GaN (gallium nitride), cadmium replacing gallium adjacent to a native gallium interstitial (Cd_Ga–Gaᵢ), charge 0, atom: N with 3 Ga at 1.90 Å and 1 Cd at 2.12 Å, 2.1 Å from the defect by PBEsol ΔSCF on r2SCAN geometries (remark: such values missed their lab check) → N 1s core-electron binding energy shift (ΔCEBE) relative to the pristine lattice -0.47 eV
bare Si₀.₅Ge₀.₅(100) in the p(2×2) buckled-dimer reconstruction, etch step CHF3(g) → CHF2 (on 1 Ge) + F (on 1 Si) (CHF3 breaking its C-F bond), 1.22 nm² surface cell by HSE06-D3(BJ)//r2SCAN+rVV10 (remark: not checked against measurements; one random arrangement of the alloy) → binding energy of the reactant to the surface (negative if bound) -0.22 eV, product energy relative to the separated reactants -2.02 eV